Mg₅VO₆ [C2/m] by MACE-MPA-0 (machine-learned potential) → bulk elastic modulus 146 GPa
Pt₃Au₆ZnHg₂ [Cmm2], biaxial ε∥ = +1%, (100) plane by HSE06 → volume 17.3 Å^3/atom